With PBEsol, we obtain for orthorhombic Ca2LaGaN (Cmmm) a mean density of states in a window of roughly ±0.4 eV centred on EF of 0.795 states/eV per atom.
Calculations on tetragonal ZnIn2GeN4 (I-42m) with r2SCAN yield a calculated band gap Eg of 0.77 eV.
With LDA, we obtain for tetragonal BaSr3Sb2O (I4mm) a C33 of 66.29 GPa, a C44 of 21.66 GPa, a νH of 0.248, a polycrystalline longitudinal sound velocity of 3.949 km/s, a polycrystalline transverse sound velocity of 2.287 km/s and a Debye temperature from elastic constants of 243.0 K.
With r2SCAN, we obtain for a neutral missing ruthenium atom in tetragonal ScRuNiSi2 (I-4m2) (supercell size: 25 atoms) an avg. 1NN radial relaxation around the defect (+ outward, − inward) of -0.208 Å and a displacement d_max of the most displaced host atom of 0.209 Å.
Calculations on monoclinic Tl3In2I5 (C2/m) with r2SCAN (remark: doubtful) yield an electron effective mass of 0.30 m_e.
With optPBE-vdW, we obtain for the (10-10) surface of SrCu3Si2 (P63/mmc) (3.5 Å film) a calculated band gap Eg of 0.00 eV.
Calculations on N substituting for Se (site 4 of 8) in WTiMo2Se8 (Cm) (1 in 16) with optB88-vdW (remark: doubtful: the cells may differ in a second way, such as a distortion that only some of them made, so their differences needn't come from the stated change) yield a mean density of states in a window of roughly ±0.4 eV centred on EF of 0.297 states/eV per atom.
Calculations on a neutral missing titanium atom in monoclinic Ca2TiVO6 (C2/m) (supercell size: 40 atoms) with PBEsol yield a mean density of states in a window of roughly ±0.4 eV centred on EF of 0.001 states/eV per atom, a net spin magnetisation per cell of 0.000 Bohr magnetons and a maximum local spin moment of 0.000 Bohr magnetons.